First-principles data

Task: estimate the GGA-PBEsol result for the (100) surface of VIr3 (space group I4/mmm) (3.8 Å film).
Answer: theoretical bandgap energy 0.00 eV